First-principles data

| Crystal | Symmetry | Case | Theory | Remark | Result |
|---|---|---|---|---|---|
| Al4Pt2Mn | R-3m | - | LDA | - | net magnetic moment μ 0.25 Bohr magnetons per atom |
| TiMnRhSn | F-43m | - | rev-vdW-DF2 | - | computed highest occupied to lowest unoccupied eigenvalue gap 0.055 eV |
| Si4AsN3O2 | P1 | - | B3LYP | - | strong optical absorption onset E_onset at 10 μm⁻¹ 5.578 eV; power reflection coefficient at 589 nm 11.59 %; index of refraction at 589 nm 2.032; absorption index k at 589 nm 0.000; index of refraction at 193 nm 2.585; absorption index k at 193 nm 0.509 |
| Al3Co3Si | R-3m | - | GGA-PBEsol | - | electronic density of states near the Fermi level (within about 0.4 eV) 0.562 states/eV per atom; spin polarization P close to the Fermi level -0.42 %; largest single-site spin moment (m_max) 0.291 μB |
| Rh3Sr2Sb4 | Fmmm | - | r²SCAN | - | a-axis lattice constant 6.004 Å; unit cell dimension b 10.64 Å; c-axis lattice parameter 13.50 Å; calculated density 7.477 g/cm³; nearest-neighbor distance averaged over all atoms 2.815 Å; shortest interatomic distance 2.623 Å |
| PbSn3Ni8Yb4 | P4/mmm | - | HSE | - | average volume per atom 17.8 Å³ per atom |
| CaO2 (calcium dioxide) | Pna21 | (010) slab, slab thickness = 3.6 Å | HSE | - | surface energy per unit area 0.93 J/m^2 |
| Al6CuNi3Ru2 | P4mm | neutral copper-on-aluminum antisite defect (site 1 of 6), 48-atom simulation cell, with respect to the elemental phases | GGA-PBEsol | doubtful | defect formation enthalpy ΔHf 2.25 eV |
| Au8Cr | I4/mmm | substitutional platinum impurity at the gold site (next to 10 Au and 2 Cr), sublattice concentration 1/24 | r²SCAN+rVV10 | doubtful | total magnetic moment per cell 13.56 μB |
| Ga5PtRh4 | P4/mmm | - | GGA-PBEsol | without LO-TO splitting | highest-frequency Γ mode without LO–TO splitting 241 cm^-1 |
| BiMnCuSe3 | P21/m | - | HISS | not the ground state | largest single-site spin moment (m_max) 4.612 μB |
| SnZn4Au3Ca2 | P-4m2 | neutral calcium vacancy, periodic cell with 30 atoms | HSE | - | electronic density of states near the Fermi level (within about 0.4 eV) 0.331 states/eV per atom |